First-principles data

1. Cl diffusion along the Σ13 (431)[-111] symmetric tilt grain boundary in fcc Cu: RPBE (remark: the same calculation in r2SCAN missed its lab check; may depend on the cell's width) barrier to chlorine migration by an interstitial or interstitialcy mechanism along [-111] 1.30 eV